DFT results

When SiBr$_2$Cl$_4$ [P1] is calculated with r2SCAN+rVV10, the magnetic moment is 0.00 μB/atom.
We ran DFT-PBEsol on SrNi2P2 [I4/mmm] and found that its magnetic moment is 0.00 μB/atom.